DFT results

crystal	symmetry	case	theory	remark	result
Lu2Ti4O11	#15	v_Ti center, Wyck. 8f, x/a = 0.03, y/b = 0.48, z/c = 0.4	r²SCAN with HSE06 band edges	-	charge-state transition level (−/2−) referenced to the VBM 2.00 eV; charge-state transition level (−/2−) under the CBM 2.81 eV; charge-state transition level (2−/4−) referenced to the VBM 2.14 eV; charge-state transition level (2−/4−) under the CBM 2.67 eV
BaCa2MgSi2O8	#147	v_O center, 6g site at (0.12, 0.35, 0.68), under growth conditions most favorable to the defect	r²SCAN with HSE06 band edges	further charges may be stable	defect formation energy E^f for a mid-gap Fermi level 1.42 eV
Pb2O3	#148	(0001) face, terminated by Pb over 3 O	DFT (r2SCAN)	-	γ_surf 0.1 J/m^2
Cu2MgSiTe4	#121	Li_Mg center	hybrid DFT (HSE06)	-	charge-state transition level (0/−) referenced to the VBM 0.07 eV; charge-state transition level (0/−) under the CBM 1.49 eV
In2Te2Se	#9	(010) face, terminated by TeSe over In	r²SCAN+rVV10	-	γ_surf 0.4 J/m^2
CeNiAs	P-6m2	-	DFT (r2SCAN)	-	formation enthalpy -1.1 eV per atom
FeC6H2O4N2·2H2O	#2	(110) face, terminated by O over 2 H	r²SCAN+rVV10	-	theoretical surface band gap 0.29 eV
Sc3SeS2	Immm	(010) surface, ending in Sc3SeS2 over Sc3SeS2	DFT (r2SCAN)	-	E_vac − E_F 2.9 eV
MgZnO2	#122	(110) face, terminated by MgZnO2 over MgZnO2	DFT (r2SCAN)	-	γ_surf 1.3 J/m^2
V4ZnGeC2	#187	(10-10) face, terminated by Zn (out of V2Zn) over 2 V (out of V2Ge) and 2 C	DFT (r2SCAN)	-	E_vac − E_F 4.1 eV
Ca4As3	#55	H_i center, optimal growth conditions for forming the defect	r²SCAN+rVV10 with HSE06 band edges	-	defect formation energy ΔH_D,q (q = +1, E_F = E_V) 0.47 eV; defect formation energy ΔH_D,q (q = -1, E_F = E_V) 1.96 eV; defect formation energy ΔH_D,q (q = -2, E_F = E_V) 3.18 eV
Hf3O3N2	#8	C_O center, position 2a, x/a = 0.17, y/b = 0, z/c = 0.87	r²SCAN with HSE06 band edges	further charges may be stable	ZPL energy for electron capture by the +2 charge state 2.67 eV; Franck–Condon relaxation energy on electron trapping by the +2 charge state 0.92 eV; mean phonon energy of the q → q − 1 electron-capture transition with q = +2 90 meV; classical activation energy for non-radiative electron capture by a centre of charge +2 0.84 eV; E_em (radiative e⁻ capture, initial charge +2) 1.76 eV; photoluminescence linewidth at room temperature for recombination of a conduction-band electron with the defect in charge state +2 0.70 eV
tetragonal BaTiO3	P4mm	interstitial O	DD-RSH-CAM	By its imaginary polar vibration the perfect crystal would distort at 0 K, and these numbers are for the undistorted form	charge-state transition level (2+/+) referenced to the VBM 0.41 eV; charge-state transition level (2+/+) under the CBM 3.93 eV; charge-state transition level (+/0) referenced to the VBM 1.31 eV; charge-state transition level (+/0) under the CBM 3.03 eV; charge-state transition level (0/2−) referenced to the VBM 3.23 eV; charge-state transition level (0/2−) under the CBM 1.11 eV
spinel MgSc2Se4	#227	v_Se center	DD-RSH-CAM	further charges may be stable	charge-state transition level (2+/0) referenced to the VBM 2.17 eV; charge-state transition level (2+/0) under the CBM 0.31 eV
B19 TiPd	#51	(001) face, terminated by Pd over Ti	DFT (r2SCAN)	-	tensile surface stress τ averaged over in-plane directions 0.7 N/m
w-AlN	-	Ge_Al center, optimal growth conditions for forming the defect	r²SCAN with HSE06 band edges	-	defect formation energy E^f for a mid-gap Fermi level 0.87 eV
CdGeN2	#33	H_i center	hybrid DFT (HSE06)	-	charge-state transition level (+/0) referenced to the VBM 2.25 eV; charge-state transition level (+/0) under the CBM 0.02 eV
ZnPt2AuO6	#65	(110) face, terminated by 2 O over ZnPt	DFT (r2SCAN)	-	E_vac − E_F 7.4 eV
Zn2GeSiP4	#82	As_Si center	hybrid DFT (HSE06)	-	charge-state transition level (+/0) referenced to the VBM 1.52 eV; charge-state transition level (+/0) under the CBM 0.37 eV; charge-state transition level (0/−) referenced to the VBM 1.87 eV; charge-state transition level (0/−) under the CBM 0.01 eV
ScInS2	#166	(10-110) face, terminated by S over ScIn, from the bulk band edges	DFT (r2SCAN)	-	ionization potential 4.5 eV
monoclinic Ga2O3	-	v_Ga–N_O pair	hybrid DFT (HSE06)	N_O–v_Ga(+1) can rearrange into a lower defect; N_O–v_Ga can rearrange into a lower defect	μ_spin(q = +1) 1 μ_B
Sr6YRh(BO3)6	#148	v_Rh center	r²SCAN with HSE06 band edges	further charges may be stable	ZPL energy for electron capture by the -2 charge state 2.97 eV; Franck–Condon relaxation energy on electron trapping by the -2 charge state 1.46 eV; mean phonon energy of the q → q − 1 electron-capture transition with q = -2 80 meV; Huang–Rhys factor (lower bound) for electron capture in the -2 charge state 18.3; classical activation energy for non-radiative electron capture by a centre of charge -2 0.39 eV; E_em (radiative e⁻ capture, initial charge -2) 1.51 eV
Ca5Si2N6	C2/m	(001) surface, ending in half a plane of Ca over Si, from the bulk band edges	hybrid DFT (HSE06)	The ionisation energy lies outside the usual range, so it may be wrong	electron affinity (EA) -1.8 eV
Sr2CuGaO3S	#129	Mn_Cu center, optimal growth conditions for forming the defect	r²SCAN with HSE06 band edges	further charges may be stable	defect formation energy E^f for a mid-gap Fermi level 1.93 eV